Task: estimate the hybrid DFT (HSE06) result for a neutral gallium vacancy defect (site 3 of 3) in Sr2PtPd3Ga4 in P-4m2 (30-site supercell).
Answer: density of states within about 0.4 eV of the Fermi level 0.377 states/eV per atom

Q: What does r2SCAN+rVV10 give for BaPd2GeAs in I4/mmm?
A: The density of states within about 0.4 eV of the Fermi level is 0.414 states/eV per atom.

Q: What does r2SCAN+SOC give for Mg5Y6Bi in Immm?
A: The density of states within about 0.4 eV of the Fermi level is 0.752 states/eV per atom.

Task: estimate the DFT (LDA) result for a palladium-for-iridium substitution (site 3 of 4) in Hf2ZrIr9 in P4/mmm (doped with 11.1% palladium).
Answer: density of states within about 0.4 eV of the Fermi level 0.717 states/eV per atom

Task: estimate the DFT (r2SCAN) result for a silicon-for-bismuth substitution in SmBi2O4Cl in P4/mmm (1 of 8 replaced).
Answer: density of states within about 0.4 eV of the Fermi level 0.253 states/eV per atom, spin polarisation near the Fermi level 89.32 %, net spin moment of the cell 20.71 μB and largest spin moment on one atom 5.080 μB

Q: What does DFT (r2SCAN) give for a lithium-for-gold substitution (next to 4 Ni and 8 Zn) in Ni3Au2Zn3 in P-4m2 (doped with 25% lithium) (remark: doubtful: the k-mesh, or the interpolation on it, may be too coarse)?
A: The density of states within about 0.4 eV of the Fermi level is 0.486 states/eV per atom.

Task: estimate the hybrid DFT (HSE06) result for a lead-for-scandium substitution in CrB-type ScSi (1 of 14 replaced).
Answer: density of states within about 0.4 eV of the Fermi level 0.394 states/eV per atom

Task: estimate the DFT (LDA) result for a neutral gallium vacancy defect in Sc4RuCu2Ga in R-3m (32-site supercell).
Answer: density of states within about 0.4 eV of the Fermi level 0.715 states/eV per atom

Task: estimate the hybrid DFT (HSE06) result for AuInSn in F-43m (remark: doubtful).
Answer: density of states within about 0.4 eV of the Fermi level 0.267 states/eV per atom

Q: What does BEEF-vdW give for a neutral Ge-on-Sn antisite (next to 3 Ge and 1 Sn) in SnGe in Cm (36-atom cell)?
A: The density of states within about 0.4 eV of the Fermi level is 0.102 states/eV per atom.

Task: estimate the DFT (LDA) result for a chromium-for-nickel substitution in CaF2-type NiSi2 (1 of 16 replaced) (remark: doubtful).
Answer: density of states within about 0.4 eV of the Fermi level 0.318 states/eV per atom

Q: What does DFT (PBEsol) give for a neutral carbon-on-nitrogen antisite defect (site 3 of 7) in Nb3Mo5CN7 in Pm (32-site supercell)?
A: The density of states within about 0.4 eV of the Fermi level is 0.295 states/eV per atom.

Q: What does optPBE-vdW give for full-Heusler MnCo2Sn?
A: The density of states within about 0.4 eV of the Fermi level is 0.423 states/eV per atom and the largest spin moment on one atom is 3.122 μB.
In the lab, it shows an ordered moment of 3.6 μB (L2_1, for Mn).

Task: estimate the hybrid DFT (HSE06) result for a neutral silicon vacancy defect in Sr2CaPt7Si2 in C2/m (36-site supercell).
Answer: density of states within about 0.4 eV of the Fermi level 0.256 states/eV per atom

Q: What does DFT (PBEsol) give for Ni substituting for Co in TiCo4Pt in F-43m (1 in 16)?
A: The density of states within about 0.4 eV of the Fermi level is 1.300 states/eV per atom, the spin polarisation near the Fermi level is -58.48 %, the net spin moment of the cell is 20.73 μB and the largest spin moment on one atom is 1.496 μB.

Q: What does DFT (r2SCAN) give for an aluminum-for-gallium substitution (4-fold site) in Y2Ir4NiGa3 in C222 (1 of 9 replaced)?
A: The density of states within about 0.4 eV of the Fermi level is 0.617 states/eV per atom.

Task: estimate the DFT (PBEsol) result for SrCaMg8Ge6 in I4/mmm.
Answer: density of states within about 0.4 eV of the Fermi level 0.215 states/eV per atom and energy of mixing from SrMg4Ge3 and CaMg4Ge3 in the P4/mmm structure 1.052 meV/atom

Q: What does HSE06+D3(BJ) give for Ta3WSe8 in Cm?
A: The density of states within about 0.4 eV of the Fermi level is 0.307 states/eV per atom.

Q: What does DFT (r2SCAN) give for Hf2AlN MAX phase?
A: The density of states within about 0.4 eV of the Fermi level is 0.327 states/eV per atom.

Task: estimate the hybrid DFT (HSE06) result for a tin-for-germanium substitution (site 7 of 7) in Ge7Si5C2 in R3m (1 of 21 replaced).
Answer: density of states within about 0.4 eV of the Fermi level 0.048 states/eV per atom

Q: What does DFT (PBEsol) give for a neutral niobium vacancy defect (site 1 of 5) in Nb14ZnSn in P4/mmm (32-site supercell)?
A: The density of states within about 0.4 eV of the Fermi level is 1.015 states/eV per atom.

Task: estimate the r2SCAN+rVV10 result for ScFe2Al4 in I4/mmm.
Answer: density of states within about 0.4 eV of the Fermi level 0.512 states/eV per atom, spin polarisation near the Fermi level -14.51 % and largest spin moment on one atom 2.294 μB

Q: What does HISS give for Cu substituting for Ga in Pt4GaSi in P4/mmm (1 in 4)?
A: The density of states within about 0.4 eV of the Fermi level is 0.193 states/eV per atom.

Task: estimate the DFT (LDA) result for YZrP2 in R-3m.
Answer: density of states within about 0.4 eV of the Fermi level 0.372 states/eV per atom